missing Si atom near the SiO2/4H-SiC(11-20) interface, in 4H-SiC, d = 5.3 Å from interface 1, site CN = 4 (C)
functional: TASK
remark: one site in one model; the defect moves or rebonds away from this site; the same calculation in HSE06 missed its lab check
thermodynamic charge-state transition energy (+2/+1) measured from the valence band top of 4H-SiC: 1.03 eV
thermodynamic charge-state transition energy (+1/-1) measured from the valence band top of 4H-SiC: 1.34 eV